First-principles data

InSeF (space group C2/m)
functional: hybrid DFT (HSE06)
calculated band gap: 1.86 eV